crystal  symmetry  case  theory  remark  result
Ag<sub>2</sub>InF<sub>5</sub>  #63  -  r2SCAN+D4  doubtful: it includes the strain energy of another functional's geometry  formation energy -1.95 eV atom⁻¹
Mg<sub>2</sub>Sc<sub>2</sub>O<sub>5</sub>  #194  -3% [1-100] uniaxial strain  r2SCAN meta-GGA  -  strain energy 5.131 meV per atom; uniaxial stress (+ tensile, − compressive) -4.307 GPa
As<sub>4</sub>Se<sub>2</sub>S<sub>3</sub>  #15  -  rev-vdW-DF2  doubtful  hole effective mass m<sub>h</sub>* harmonically averaged over directions 0.380 m_e
Cr<sub>5</sub>Al<sub>2</sub>CN<sub>2</sub>  #166  -  r2SCAN meta-GGA  not the ground state  theoretical E<sub>gap</sub> 0.00 eV
Ru<sub>6</sub>PtNi<sub>2</sub>  #164  pressure: 1.5 GPa  r2SCAN meta-GGA  -  volumetric change -0.516 %
Ni2GeS4  Fd-3m  -  PBEsol+DMFT  -  maximum long-time d-shell magnetic moment in the paramagnetic phase 0.544 μ_B; largest instantaneous d-electron local moment 1.174 μ_B; quasiparticle mass renormalization 2.002
Ag9Cu  C2/m  +2% uniaxial strain along [001]  PET-OMat-S (machine-learned potential)  -  volume 17.3 Å3/atom
GaAl2BAs4  Imm2  -  DFT (PBEsol)  -  theoretical E<sub>gap</sub> 0.00 eV